Computed values

crystal & case & theory & remark & result \\
\hline
InAlP$_2$ in space group P-4m2 doped to 1.4×10²¹ cm⁻³ with Se on the P sublattice (6.25% of sites) & ordered alloy, neutral dopants in a periodic supercell, undoped r2SCAN lattice parameters, without SOC & LAK on r2SCAN geometries & the same calculation in HSE06 missed its lab check; the sampled k-points may miss some valleys & Fermi level above the valence band edge 2.698 eV; optical effective mass of the electrons 0.481 m_e; unscreened plasma energy 1.97 eV \\
cubic SrTiO3 (Pm-3m) with Ta on 3.7% of the Ti sites (6.2×10²⁰ cm⁻³) & periodic array of neutral dopants, at the undoped r2SCAN lattice, no spin-orbit coupling & LAK on r2SCAN geometries & the same calculation in HSE06 missed its lab check; forms that distort the whole host were lower & Fermi level above the valence band edge 2.675 eV; optical effective mass of the electrons 0.744 m_e; unscreened plasma energy 1.07 eV \\
wurtzite CdS, space group P6₃mc (No. 186), doped with I at 2.78% of the S sites (5.5×10^20 cm^-3) & regular array of uncharged dopant atoms, r2SCAN+rVV10-optimized cell of the undoped host, spin-orbit effects omitted & r2SCAN & the same calculation in HSE06 missed its lab check & Fermi level above the valence band edge 2.600 eV; rise of the absorption edge 1.084 eV; optical effective mass of the electrons 0.377 m_e; unscreened plasma energy 1.42 eV \\
ZnTe (F-43m) with Al on 1.56% of the Zn sites (2.8×10²⁰ cm⁻³) & periodic array of neutral dopants, at the undoped r2SCAN+rVV10 lattice, no spin-orbit coupling & r2SCAN & the same calculation in HSE06 missed its lab check; the sampled k-points may miss some valleys & Fermi level above the valence band edge 2.328 eV; rise of the absorption edge 0.516 eV; optical effective mass of the electrons 0.235 m_e; unscreened plasma energy 1.28 eV \\
Sc-doped InGaZnO$_4$ (R3m, 11.1% of Zn sites substituted, 1.4×10²¹ cm⁻³) & Ga/Zn layer-ordered crystal, periodic neutral dopants, pristine r2SCAN cell, no SOC & LAK on r2SCAN geometries & the same calculation in HSE06 missed its lab check & Fermi level above the valence band edge 3.450 eV; rise of the absorption edge 1.483 eV; optical effective mass of the electrons 0.472 m_e; unscreened plasma energy 2.00 eV \\
InAlP$_2$ in space group P-4m2 doped to 1.4×10²¹ cm⁻³ with S on the P sublattice (6.25% of sites) & ordered alloy, neutral dopants in a periodic supercell, undoped r2SCAN lattice parameters, without SOC & TASK on r2SCAN geometries & the same calculation in HSE06 missed its lab check; the Fermi level is uncertain; the sampled k-points may miss some valleys & Fermi level above the valence band edge 2.855 eV \\
Sb-doped diamond (Fd-3m) with [Sb] = 2.8×10²¹ cm⁻³ (1.56 at.% on C sites) & periodic dopants in charge state q = 0, undoped lattice parameters from r2SCAN, w/o SOC & HSE06 on r2SCAN geometries & this method missed its lab check; the Fermi level is uncertain & Fermi level above the valence band edge 5.281 eV \\
substitutionally Sb-doped Zn$_2$SnO$_4$ (P$_{4122}$) (12.5% of Sn sites, 1.5×10²¹ cm⁻³) & periodic dopants in charge state q = 0, undoped lattice parameters from r2SCAN, w/o SOC & HSE06 on r2SCAN geometries & this method missed its lab check; the Fermi level is uncertain & Fermi level above the valence band edge 4.392 eV; rise of the absorption edge 1.165 eV \\